Calculated properties

We ran r2SCAN+rVV10 on a neutral Sb atom on As's site in (001)-oriented GaAs with a clean c(4×4)α surface (1.28 nm² cell) and found that its average Sb–host bond length for Sb in the sixth atomic layer is 2.59 Å and its mean length of the Sb atom's bonds to the host (in the eighth atomic layer) is 2.59 Å.